Calculated properties

At the DFT (r2SCAN) level, monoclinic TaVFe$_2$Sb$_2$ (Pm) shows an elastic stiffness C46 of -0.7 GPa.
According to DFT (r2SCAN), orthorhombic LaFeNi (Imma) has an elastic stiffness C11 of 143 GPa, an elastic stiffness C12 of 62.1 GPa, an elastic stiffness C13 of 75.9 GPa, an elastic stiffness C22 of 132 GPa, an elastic stiffness C23 of 48.8 GPa and an elastic stiffness C33 of 134 GPa.
At the DFT (r2SCAN) level, monoclinic BaSb$_2$B$_4$O$_{12}$ (C2/c) shows an elastic stiffness C44 of 55.5 GPa, an elastic stiffness C55 of 55.5 GPa, an elastic stiffness C66 of 71.9 GPa, an elastic stiffness C15 of 28.6 GPa, an elastic stiffness C25 of -7.0 GPa and an elastic stiffness C35 of -22.2 GPa.
At the DFT (r2SCAN) level, CrRh4Pt4 (I4/mmm) shows an elastic stiffness C11 of 432 GPa, an elastic stiffness C12 of 136 GPa, an elastic stiffness C13 of 186 GPa, an elastic stiffness C33 of 368 GPa, an elastic stiffness C44 of 155 GPa and an elastic stiffness C66 of 98.0 GPa.
According to DFT (r2SCAN), hexagonal Sc$_4$GeC$_2$As (P$\bar{6}$m2) has an elastic stiffness C11 of 202 GPa, an elastic stiffness C12 of 76.2 GPa, an elastic stiffness C13 of 54.0 GPa, an elastic stiffness C33 of 243 GPa and an elastic stiffness C44 of 76.9 GPa.
At the DFT (r2SCAN) level, orthorhombic Ca$_3$Al$_2$N$_4$ (Pnnm) shows an elastic stiffness C44 of 89.5 GPa, an elastic stiffness C55 of 92.6 GPa and an elastic stiffness C66 of 91.4 GPa.
At the DFT (r2SCAN) level, tetragonal ScZr$_2$Co$_2$ (P4/mbm) shows an elastic stiffness C11 of 133 GPa, an elastic stiffness C12 of 116 GPa, an elastic stiffness C13 of 78.1 GPa, an elastic stiffness C33 of 157 GPa, an elastic stiffness C44 of 35.1 GPa and an elastic stiffness C66 of 29.3 GPa.
According to r²SCAN+rVV10, orthorhombic C$_2$H$_6$MgO$_6$ (Pbca) has an elastic stiffness C11 of 41.2 GPa, an elastic stiffness C12 of 22.0 GPa, an elastic stiffness C13 of 25.2 GPa, an elastic stiffness C22 of 104 GPa, an elastic stiffness C23 of 61.0 GPa and an elastic stiffness C33 of 91.2 GPa.
According to DFT (r2SCAN), monoclinic Sr$_2$Au$_2$Ge (C2/m) has an elastic stiffness C46 of 2.8 GPa.
According to DFT (r2SCAN), rhombohedral ZnSiAs$_2$ (R3m) has an elastic stiffness C11 of 121 GPa, an elastic stiffness C12 of 60.3 GPa, an elastic stiffness C13 of 31.2 GPa, an elastic stiffness C33 of 138 GPa, an elastic stiffness C44 of 36.8 GPa and an elastic stiffness C14 of -8.5 GPa.
According to DFT (r2SCAN), triclinic CuZn$_2$WO$_6$ (P1) has an elastic stiffness C45 of 2.4 GPa, an elastic stiffness C46 of 15.2 GPa and an elastic stiffness C56 of 5.8 GPa.
At the r²SCAN+U level, rhombohedral MnAl$_2$Sb$_2$(PO$_4$)$_6$ (R$\bar{3}$) shows an elastic stiffness C11 of 161 GPa, an elastic stiffness C12 of 12.8 GPa, an elastic stiffness C13 of 82.1 GPa, an elastic stiffness C33 of 172 GPa, an elastic stiffness C44 of 61.0 GPa and an elastic stiffness C14 of -9.3 GPa.
According to DFT (r2SCAN), cubic GeSi$_7$ (P$\bar{4}$3m) has an elastic stiffness C11 of 163 GPa, an elastic stiffness C12 of 59.3 GPa and an elastic stiffness C44 of 80.2 GPa.
According to r²SCAN+rVV10, monoclinic C$_5$H$_{10}$N$_2$O (Cc) has an elastic stiffness C46 of -0.5 GPa.
At the DFT (r2SCAN) level, tetragonal LaPtGeO (P4/nmm) shows an elastic stiffness C11 of 165 GPa, an elastic stiffness C12 of 58.1 GPa, an elastic stiffness C13 of 69.7 GPa, an elastic stiffness C33 of 98.8 GPa, an elastic stiffness C44 of 37.8 GPa and an elastic stiffness C66 of 19.9 GPa.
According to r²SCAN+rVV10, rhombohedral CaLaSeS (R3m) has an elastic stiffness C11 of 118 GPa, an elastic stiffness C12 of 34.6 GPa, an elastic stiffness C13 of 51.3 GPa, an elastic stiffness C33 of 103 GPa, an elastic stiffness C44 of 56.6 GPa and an elastic stiffness C14 of 21.3 GPa.